crystal; system; theory; remark; result
SiClF2(ads) → SiClF(ads) + F(ads) on clean Si-terminated ZrSi2(021), axes c < a < b; -; RPBE//rev-vdW-DF2; -; activation energy (E_a) relative to the adsorbed reactant state 1.21 eV
non-crystalline In–Ga–Zn oxide with [In]:[Ga]:[Zn] = 2:3:1; "O atom (bonded to 1 In and 3 Ga; to 1 In and 2 Ga without the defect; 2.59 Å from the defect) at interstitial H (charge -1; as H on metal; nearest metals Ga at 1.9 Å, Ga at 2.0 Å, In at 2.0 Å, Zn at 2.6 Å and In at 3.3 Å)"; r2SCAN; "such values missed their lab check; a learned potential made the glass; usually not the lowest form at this charge"; "¹⁷O NMR quadrupolar coupling parameter C_Q -3.34 MHz; η_Q 0.51"
clean (1-102) facet of α-phase Al2O3; ordered monolayer of the phosphonic acid C10H6F17O3P (R-PO(OH)2 → RPO3H* + H*, R = 1H,1H,2H,2H-perfluorodecyl, H* on a surface anion); optB88-vdW on rev-vdW-DF2 geometries; "not checked against measurements; a small difference, which magnifies errors; at one density or more, protons moved, so the layer isn't quite the equation's product"; "incremental reaction energy per added molecule (2.05 → 2.74 nm⁻², negative if exothermic) -5.4 eV; incremental reaction energy per added molecule (2.74 → 3.08 nm⁻², negative if exothermic) -5.4 eV"
ionization equilibrium [Bi(C2H5O7P2)(H2O)4] + H2O ⇌ H⁺ + [Bi(C2H5O7P2)(OH)(H2O)4]⁻ in water; ligand, in any protonation state: 1-hydroxyethane-1,1-diphosphonate; PBE0-D3(BJ)/SMD//B3LYP-D4 with 12 explicit outer waters; "the same calculation in ωB97M-V/SMD missed its lab check; the method's mean absolute error on like measurements is 2.2 log units"; pK_a at 25 °C 6.0